Formula	Space group	System	Theory	Result
β-iron disilicide	-	chromium dopant on an iron site (Cr(Fe)) (site 2 of 2), sublattice concentration 1/8	MACE-MPA-0+D3(BJ) (machine-learned potential)	substitution energy E_sub 1.2 eV
cubic IrSn2	Fm-3m, No. 225	titanium dopant on a tin site (Ti(Sn)), sublattice concentration 1/16	rev-vdW-DF2	density of states within about 0.4 eV of the Fermi energy 0.447 states/eV per atom